First-principles data

formula & theory & result \\
\hline
CH2NCCH adsorbed on Al/Cu-terminated η2-CuAl(001) (axes b < c < a) & rev-vdW-DF2 & closest C(ads)–Al(surf) contact 2.04 Å; closest N(ads)–Al(surf) contact 2.02 Å; longest C-H bond length in the adsorbate 1.10 Å; d(C–C) in the adsorbate 1.29 Å; longest C-N bond length in the adsorbate 1.49 Å \\
surface-bound CH$_3$CH$_2$NCH$_2$ on aluminum-terminated Ni$_2$Al$_3$(10$\bar{1}$1) & rev-vdW-DF2 & closest C(ads)–Al(surf) contact 2.08 Å; closest N(ads)–Al(surf) contact 1.98 Å; longest C-N bond length in the adsorbate 1.51 Å; d(C–C) in the adsorbate 1.52 Å \\